Cu2ZnSiSe4 [Pmn21], +2% biaxial strain in the (010) plane, other dimensions held by HSE06 hybrid DFT → average nearest-neighbor distance ⟨dNN⟩ 2.365 Å, minimum first-shell distance around Zn 2.471 Å, maximum first-shell bond length around zinc 2.556 Å
CsLaS2 [P63/mmc] by DFT (PBEsol) → lowest ω_opt(Γ) (< 0 if imaginary) 36.61 cm^-1
Sc3Co4Hg [R-3m] by TPSS → calculated electronic band gap 0.00 eV
TaP (tantalum monophosphide) [Cmcm, orthorhombic], biaxially strained by +2% in the (001) plane by r2SCAN meta-GGA → R(589 nm) 47.81 %, index of refraction at 589 nm 3.488, index of refraction at 193 nm 2.241, extinction coefficient κ (λ = 193 nm) 2.438
Cd6S2Se3Te [Pm, monoclinic] by DFT (PBEsol) → calculated electronic band gap 0.31 eV
carbon dioxide phase III, at a pressure of 6 GPa by PBEsol+D3 → harmonic mean of the directional hole effective masses 1.984 m₀
Ta2Cr3Fe [R-3m, rhombohedral] by PET-OMat-S (machine-learned potential) → Hill shear modulus 69.52 GPa, E_VRH 189.2 GPa, elastic stiffness coefficient c11 318.1 GPa, elastic stiffness coefficient c12 178.9 GPa, elastic stiffness coefficient c13 181.6 GPa, elastic stiffness coefficient c33 317.4 GPa
Pd2CuGa [P4/mmm, tetragonal] by r2SCAN meta-GGA (remark: without LO-TO splitting) → highest optical phonon frequency at Γ 225 cm^-1
In2Ru [P4/mmm, tetragonal] by AM05 → density of states N(E) averaged over approximately EF ± 0.4 eV 0.488 states/eV per atom
RbYbSe2 [P63/mmc, hexagonal], at the lattice parameters of KYbSe2 by r2SCAN meta-GGA (remark: 4f levels left out) → calculated direct gap Eg,dir 3.171 eV
Yb3InC [Pm-3m, cubic] by r2SCAN meta-GGA → volumetric mass density 8.701 g/cm3
MnAl2Sn [P63/mmc, hexagonal] by DFT (PBEsol) → volumetric mass density 5.862 g/cm3, average nearest-neighbor distance ⟨dNN⟩ 2.511 Å, a-axis length 4.339 Å, c 7.907 Å, ⟨dNN⟩ (Sn site, 3-fold coordination) 2.505 Å
FeCo2Ir2ZnGa2 [Fmm2, orthorhombic] by MACE-MPA-0 (machine-learned potential) → Hill shear modulus 77.04 GPa, E_VRH 204.0 GPa, highest Gamma-point phonon wavenumber of the calculated cell 232.0 cm^-1, energy difference ΔE with respect to the P4mm ordered configuration -1.971 meV/atom, Poisson's ratio from the Hill-averaged bulk and shear moduli 0.324, vL (polycrystal) 4.942 km s⁻¹
NbNi7 [Fm-3m, cubic], at the lattice parameters of NbRh7 by DFT (PBEsol) → density of states N(E) averaged over approximately EF ± 0.2 eV 1.321 states/eV per atom, spin polarization P close to the Fermi level -69.26 %, maximum local spin moment 0.952 Bohr magnetons
MnSiN2 [R-3m], on the lattice of MnCN2 by vdW-DF-C09 → density of states N(E) averaged over approximately EF ± 0.4 eV 0.418 states/eV per atom, maximum local spin moment 2.979 Bohr magnetons
ordered Hf0.5Zr0.5Se3 [Pm, monoclinic], at the lattice parameters of HfZrS6 by r2SCAN+D3(BJ) → average nearest-neighbor distance ⟨dNN⟩ 2.570 Å, first-shell ⟨d⟩ at the Se site 2.637 Å